1. Cu$_3$HgTe$_4$ (P-43m, no. 215): r2SCAN+rVV10 formation energy 0.00 eV/atom
2. VPt (Pm-3m): GGA-PBEsol formation energy -0.20 eV/atom
3. Sc$_5$Al$_3$C (P6$_3$/mcm, no. 193): GGA-PBEsol formation energy -0.40 eV/atom
4. MoPd$_8$ (I4/mmm, no. 139): HSE formation energy -0.14 eV/atom
5. Al2PAs (P4/mmm): r²SCAN formation energy -0.30 eV/atom
6. Pb$_5$SiC$_4$ (Cm, no. 8): GAM (remark: doubtful: it includes the strain energy of another functional's geometry) formation energy 0.85 eV/atom
7. Ge4SPoTe2 (Fmm2): HSE formation energy -0.02 eV/atom
8. C$_6$H$_{12}$Cl$_2$HgN$_4$O$_3$ (P-1, no. 2): r2SCAN+D3(BJ) (remark: doubtful: the cell isn't fully relaxed) formation energy -0.48 eV/atom
9. HfTiZr$_2$Te$_8$ (C2, no. 5): rev-vdW-DF2 formation energy -0.82 eV/atom
10. MgZnPI (Pmm2, no. 25): MACE-MPA-0 (machine-learned potential) formation energy -0.60 eV/atom
11. GeSi$_2$ (Cmcm, no. 63): RPA@r2SCAN formation energy 0.58 eV/atom
12. FeCo$_2$Rh (I-4m2, no. 119): LDA (remark: doubtful) formation energy 0.05 eV/atom
13. copper gallium oxide (Pm, no. 6): r²SCAN (remark: doubtful: it includes the strain energy of another functional's geometry) formation energy -1.26 eV/atom
14. Ca$_2$TaPt$_4$Si$_3$ (P-4m2, no. 115): optB88-vdW formation energy -0.85 eV/atom
15. Sr$_2$VS$_4$ (I4/mmm, no. 139): GGA-PBEsol formation energy -1.56 eV/atom
16. Hf$_4$ZnGaN$_2$ (P-6m2, no. 187): r²SCAN formation energy -1.19 eV/atom
17. SrTa$_2$P$_2$O$_{11}$ (Cm, no. 8): HSE formation energy -2.87 eV/atom
18. MoPt$_3$Si$_5$ (P3m1, no. 156): r2SCAN+rVV10 formation energy -0.31 eV/atom
19. Gd$_4$BiSbC$_4$ (P4/mmm, no. 123): HSE formation energy 0.38 eV/atom
20. Y4Sb3S (Pmm2): r²SCAN formation energy -1.50 eV/atom
21. Ac2HfN2S2 (I4/mmm): HSE formation energy -2.10 eV/atom
22. ZrTiSi (Pnma, no. 62): r²SCAN formation energy -0.81 eV/atom
23. ScIn$_3$AlN$_5$ (Imm2, no. 44): GGA-PBEsol formation energy -0.57 eV/atom
24. niobium monoxide (I-4m2, no. 119): HSE (remark: doubtful: it includes the strain energy of another functional's geometry) formation energy -1.47 eV/atom; vs observed: NbO (Pm-3m): formation enthalpy -405.8 kJ/mol (298 K)